DFT results

| Compound | Space group | System | Functional | Remark | Result |
|---|---|---|---|---|---|
| the gas-phase protolysis CrO2Cl2 + (CH3)3CNH2 → CrO2((CH3)3CNH)Cl + HCl | - | - | r2SCAN-D4//ωB97X-D3(BJ) | the same calculation in ωB97M-V missed its lab check on activation energies | enthalpy of the singlet transition state relative to the separated reactants at 298 K 24.8 kJ/mol |
| germanium (100) surface in the 2×1 reconstruction with one hydrogen atom at each end of every dimer | - | etch step (*Ge)2(*GeH)Ge• + CH3Cl(g) → (*Ge)2(*GeH)GeCl + CH3(g) (the dangling bond taking Cl from CH3Cl), computational cell spanning 1.28 nm² in the surface plane | r2SCAN+rVV10 | not checked against measurements | initial-state adsorption energy E_ad (negative for binding) -0.24 eV; reaction energy from separated reactants to separated products -0.14 eV; energy of the adsorbed products relative to the separated reactants -0.18 eV; desorption energy E_des of the volatile product 0.04 eV |
| Al4Sb3As | P-43m | Cu on Al's site, an ordered alloy | r2SCAN+rVV10 | the spin is unsure | no. of unpaired e⁻ (charge -1) 1; no. of unpaired e⁻ (charge -2) 0.0 |
| AlN(000-1)-(2×2)-Al_ad, clean surface | - | reaction B(C2H5)3(g) → B(C2H5)2* + C2H5* (dissociative adsorption; B(C2H5)2 goes to the N rest atom and C2H5 to the Al adatom) at an adatom and the nearest rest atom (bare Al and bare N), cell cross-section 1.00 nm² parallel to the surface | r2SCAN+rVV10 | - | q_Bader of the reacting N atom at the TS -2.43 e; q_Bader of the reacting Al atom at the TS 2.38 e; q_Bader of the reacting B atom at the TS 1.91 e; q_Bader of the reacting C atom at the TS -0.70 e |
| ligand-exchange pathway from In(CH3)3 + SiCl(CH3)3 to In(CH3)2Cl + Si(CH3)4 in the gas phase | - | - | ωB97M-V//ωB97X-D3(BJ) | - | quantum tunnelling correction factor at 100 °C from the Eckart model for the highest transition state 1; quantum tunnelling correction factor at 200 °C from the Eckart model for the highest transition state 1; quantum tunnelling correction factor at 300 °C from the Eckart model for the highest transition state 1; quantum tunnelling correction factor at 400 °C from the Eckart model for the highest transition state 1 |
| α-cristobalite SiO2(101) surface with 4.9 single silanol groups per nm² | - | O atom (in C6H15O6Si; bonded to 2 O) of the adsorbed product of the step O-Si(OEt)3* + O3 → O-Si(OEt)2(OCHMe-OOOH)* (earlier: Si(OEt)4 binds at O-H and loses OEt as EtOH), 0.61 nm⁻² coverage | r2SCAN on r2SCAN+rVV10 geometries | the product may have lower forms | initial-state Bader charge of O (no core hole) -0.05 e |
| reaction Ir(C2H4)2(acac)* → Ir(CH3C(O)CC(CH3)O)(C2H4)2* + H* on Ir(211) precovered with 4.4 Al per nm² | - | 1.82 nm² cell, acac: acetylacetonate | harmonic transition-state theory on optB88-vdW//rev-vdW-DF2 | the same calculation in rev-vdW-DF2 missed its lab check on clean surfaces' barriers; the barrier may be far too high, as the path may not begin at the reactant's lowest pose; may be too fast, as any rise to the separated fragments isn't counted | log10 of the reactive sticking coefficient at 300 °C 0.0 |
| monoclinic HfO2 | - | hafnium-site calcium (Ca(Hf)), charge -1, spin 1/2, about C1 symmetry, nucleus: Hf with 7 O at 2.04 to 2.20 Å, 2.09 Å from the atom with the most spin | PBEsol on HSE06 geometries | this charge is never the stable one | integrated spin magnetization in the atom's Voronoi volume -0.013 electrons |
| BN | F-43m | Mg on B's site next to interstitial H, charge -2 | r2SCAN meta-GGA | such values missed their lab check, which had only other elements | initial-state chemical shift of the boron 1s binding energy for one atom 1.6 Å from the centre of the defect, referenced to the perfect lattice -2.24 eV; initial-state E_B(defective) − E_B(pristine) for B 1s, averaged over 2 atoms 2.0 Å from the defect center -1.20 eV; initial-state chemical shift of the boron 1s binding energy for one atom 2.7 Å from the centre of the defect, referenced to the perfect lattice -1.23 eV; initial-state E_B(defective) − E_B(pristine) for B 1s, averaged over 3 atoms 3.2 Å from the defect center -1.12 eV |
| corundum-type Ga2O3 | - | oxygen-site phosphorus (P(O)), P shifted off its lattice site (interstitial-like, adjacent vacancy), net defect charge +5, no phonon scattering by carriers, direction-averaged | r2SCAN + T-matrix and Boltzmann transport | this method missed its lab check on dopants that give free carriers; the defect's scattering is probably a little low | κ_lat(300 K) at a defect concentration of 1×10¹⁷ cm⁻³ 16.3 W/(m·K); κ_ph (T = 300 K, n_def = 1 × 10¹⁸ cm⁻³) 16.2 W/(m·K); k_L (300 K, defect conc. 1e19 cm⁻³) 15.0 W/(m·K); lattice thermal conductivity at 300 K for a defect concentration of 1 × 10²⁰ cm⁻³ 10.1 W/(m·K); κ_lat(300 K) at a defect concentration of 1×10²¹ cm⁻³ 4.59 W/(m·K) |
| amorphous ternary oxide containing indium and gallium in a mole ratio of 2 to 1 | - | O atom (bonded to 3 Ga; 3.45 Å from the defect) at an O vacancy (charge +2; the missing O was bonded to 3 Ga; nearest metals Ga at 2.2 Å, Ga at 2.5 Å, Ga at 2.6 Å, Ga at 2.8 Å and Ga at 3.1 Å) | r2SCAN meta-GGA | not checked against measurements; a learned potential made the glass; the structure isn't a minimum in HSE06; without the cell's charged background, about 0.2 eV higher per unit of positive charge; with the core hole its sign may differ | ΔE_B(O 1s, initial state) with respect to the pristine-film O average 0.77 eV; ΔE_B(O 1s, initial state) with respect to the same site in the defect-free cell -0.13 eV |
| beta-Si3N4 | - | titanium-vacancy pair (Ti(Si)–Vac(N)), N site, CN = 3 (Si), d_avg = 1.74 Å, M = 1 μB (q = -2), 2 μB (q = -3) | r2SCAN meta-GGA | the spin is unsure | mass-weighted lattice relaxation ΔQ between the -2 and -3 charge states 1.31 amu^½ Å; largest atom displacement on changing charge state, -2/-3 0.12 Å |
| SiO2-covered Si(111) (model #2) | - | O atom (bonded to 2 Si at 1.61 to 1.63 Å with an angle of 142°; 3.0 Å from the defect's centre; 1.3 Å into the amorphous SiO2 from the interface) at a Si dangling bond (backed by three O) (charge 0; spin moment 1 μB; 1.2 Å into the amorphous SiO2 from the interface) in a stack | PBEsol ΔSCF on HSE06 geometries | atoms' shifts narrowly missed their lab check; one small model of the interface | O 1s initial-state shift referenced to the same atom without the defect 0.05 eV; core-hole screening contribution to the O 1s shift with respect to the same atom in the absence of the defect -0.06 eV |
| ZrSiO4 | I4_1/amd, #141 | phosphorus-phosphorus pair (P(Si)–P(Si)), charge +1, spin 1/2, about Cs symmetry, nucleus: O with 1 Si at 1.61 Å and 2 Zr at 2.18 to 2.21 Å, 2.18 Å from the atom with the most spin | PBEsol on HSE06 geometries | this charge is never the stable one | isotropic ¹⁷O hyperfine constant A_iso 5.45 MHz; anisotropic part b of the ¹⁷O hyperfine interaction (A∥ = a_iso + 2b) -0.89 MHz; integrated spin magnetization in the atom's Voronoi volume 0.025 electrons |
| SiH2I/CoSi(100) adsorption system (Co/Si-terminated, 3.4 CH2CHCH2/nm² preadsorbed) | - | 1.17 nm² of surface per periodic cell | optB88-vdW//rev-vdW-DF2 | the same calculation in rev-vdW-DF2 missed its lab check on clean surfaces; the layer rearranges into a higher form than its reference, and a lower one may exist | formation energy taking SiH4(g), HI(g) and H2(g) as reference states -1.98 eV; E_ads − E_ads(clean surface), positive if weaker 0.56 eV |
| m-ZrO2 | - | aluminum-germanium pair (Al(Zr)–Ge(Zr)), charge 0, spin 1/2, about C1 symmetry, nucleus: O with 1 Al at 1.93 Å and 1 Zr at 2.21 Å, with the most spin | r2SCAN on HSE06 geometries | a lower, rearranged state exists | ¹⁷O NQCC -12.8 MHz; integrated spin magnetization in the atom's Voronoi volume 0.763 electrons |